crystal  case  theory  remark  vacuum level at the polarization's positive face minus that at its negative face [eV]
a free-standing (111) film of 10 cation layers cut from polar orthorhombic (Pca21) HfO2  polar axis c, with 4 H2O taken up on each face and 1 × (H⁺ taken off on the positive face and H⁺ added on the negative face) per 45 Å² cell  PBEsol on r2SCAN+rVV10 geometries  not checked against measurements; some molecules are loosely bound and turn easily; sensitive to the arrangement of H  1.21